Simulation summary

tetragonal Sr2HfNbO6 in #123 | SevenNet-l3i5 (machine-learned potential) | B0: 165 GPa
MoSSe, two-dimensional (2D) nanosheet | PBE+SOC | theoretical energy band gap: 1.48 eV
tetragonal RuFe2Pt in #123, (001)-plane biaxial strain: +1% | PBEsol | theoretical energy band gap: 0.00 eV
rhombohedral Sc5Ga2N7 in #166 | PBE | formation energy: -1.34 eV/atom
rhombohedral MnSnSe3 in #146 | HSE06 | maximum spin magnetic moment on a single atom: 4.388 Bohr magnetons
tetragonal ordered Hf0.75Zr0.25S2 in #115 | vdW-DF-C09 | hole effective mass (harmonic mean over directions): 0.363 mₑ
hexagonal NbMo2ReS8 in #187 | LDA | magnetic moment per atom: 0.00 μB/atom
YScGaN3 in P3m1 | LDA | B0: 209 GPa